First-principles data

## clean ruthenium (0001) surface, ordered monolayer of the alcohol C4H10O (R-OH → RO* + ½ H2, R = butyl), 3.97 × 10¹⁴ molecules/cm², 1 per cell
optB88-vdW on rev-vdW-DF2 geometries results
remark: not checked against measurements
ΔE$_{rxn}$ per molecule (vs uncoated surface + gas, negative if favourable): -1.19 eV

## a Si dangling bond (backed by one Ge, one O and one Si) near the interface of HfO2/SiO2 on Si0.75Ge0.25(001) strained to Si, 0.6 Å into the Si0.75Ge0.25 from interface 1, the upper (001) face of Si0.75Ge0.25 against SiO2, total charge 0, reaction: Si-H + HCl → Si-Cl + H2
r2SCAN meta-GGA results
remark: one path at one site in one model; an end point may not be fully relaxed; not checked against measurements
reactant-state energy measured from the neutral passivated site and a gas-phase HCl molecule at infinite separation: -0.72 eV
E(TS) w.r.t. isolated passivated site (q = 0) + gas-phase HCl: 1.91 eV
energy of the final state with respect to the neutral passivated site alone and a free HCl molecule: -0.25 eV
reaction energy referenced to isolated reactants, with the products fully separated: -0.47 eV

## Ni-Ga compound Ni$_{2}$Ga in P6$_{3}$/mmc, r2SCAN-relaxed structure
HSE06 hybrid DFT results
remark: the lattice has imaginary phonons at 295 K in one or more functionals
ρλ along the a axis at constant λ: 9.40 ×10⁻¹⁶ Ω m²
c-axis ρ₀λ figure of merit in the constant-mean-free-path approximation: 24.7 ×10⁻¹⁶ Ω m²
resistivity-mean free path product ρλ in the constant-λ approximation (from the orientationally averaged conductivity): 11.8 ×10⁻¹⁶ Ω m²

## an isolated pair of neutral Ti and Y atoms, lowest electronic state found, relative to the separate atoms
scalar-relativistic Hartree-Fock results
remark: not checked against measurements
energy relative to the separated atoms at R = 1.2 Å: 57.09 eV
energy relative to the separated atoms at R = 1.3 Å: 38.45 eV
energy relative to the separated atoms at R = 1.4 Å: 26.17 eV
energy relative to the separated atoms at R = 1.5 Å: 18.02 eV
energy relative to the separated atoms at R = 1.6 Å: 12.63 eV
energy relative to the separated atoms at R = 1.8 Å: 6.617 eV

## InF$_{3}$ surface with (01-12) orientation, reaction In(OCH3)2* + F* → In vacancy + InF(OCH3)2(g) at a top In atom (originally bonded to 6 F), 1.17 nm² surface cell
rev-vdW-DF2//r2SCAN+rVV10 results
remark: not checked against measurements
desorption energy (E$_{des}$) of the etch product: 4.59 eV

## α-cristobalite SiO2(101) with 4.9 single silanols per nm², band of the O-H stretch of OH bonded to Si (2 modes per cell) at the reacting site before the step O-H* + Hf(NEtMe)4 → O-Hf(NEtMe)3* + HNEtMe, 1.6 nm² cell
r2SCAN+rVV10 results
remark: not checked against measurements
I$_{IR}$ per cell (E ⊥ surface): 8.9 km/mol

## aqueous [SbF3(OH)]⁻, seesaw, singlet
ωB97M-V/SMD//B3LYP-D4 with 12 explicit outer waters results
total IAO charge on the outer water molecules: -0.26 e

## oxygen vacancy with incorporated fluorine near the interface between amorphous SiO$_{2}$ and the amorphous InGaZnO$_{4}$ beneath it, 2.2 Å deep in a-InGaZnO$_{4}$, measured from interface 2
HSE06 hybrid DFT results
remark: one site in one model; the defect moves or rebonds away from this site; an unsure charge correction; a lower structure may be missing; not checked against measurements
reaction energy of passivation with F$_{2}$ as the atomic reservoir, E$_{F}$ at midgap of amorphous InGaZnO$_{4}$ (negative if exothermic): -2.60 eV
reaction energy of passivation by HF with release of 1/2 H$_{2}$, Fermi level at midgap of amorphous InGaZnO$_{4}$ (negative = exothermic): 0.31 eV

## CF$_{3}$COOH/Mo(110), clean surface, associative (non-dissociative) adsorption at 0.89 nm⁻²
vdW-DF2 results
remark: the same calculation in r2SCAN+rVV10 missed its lab check
E$_{slab}$+ads − E$_{slab}$ − E$_{ads}$,free: -1.65 eV

## CH$_{3}$CHCH$_{3}$ on the Ni/Si-terminated (111) surface of NiSi
RPBE//rev-vdW-DF2 results
remark: the same calculation in rev-vdW-DF2 missed its lab check
ΔE$_{form}$ (ref. CH$_{4}$(g) and H$_{2}$(g)): 1.69 eV

## free-standing (211) slab of antipolar orthorhombic (Pbca) HfO$_{2}$ with 4 cation layers, indexed with a = 10.0 Å, b = 5.2 Å, c = 5.0 Å, no adsorbates
r2SCAN on r2SCAN+rVV10 geometries results
remark: not checked against measurements
specific surface energy (mean of both faces): 1.38 J/m2
ΔE$_{tot}$ w.r.t. the bulk P21/c phase: 524.6 meV per cation
energy of the parent bulk crystal relative to the bulk monoclinic (P21/c) phase: 44.1 meV per cation
absolute difference in E$_{vac}$ between the top and bottom surfaces: 0.00 eV

## TaC in Fm-3m, in tension along [100], other stresses relaxed
r2SCAN meta-GGA results
remark: past the first instability in r2SCAN
minimum acoustic wave modulus ρv_min² (7.5% strain in tension): 133.4 GPa
minimum acoustic wave modulus ρv_min² (12.5% strain in tension): 47.4 GPa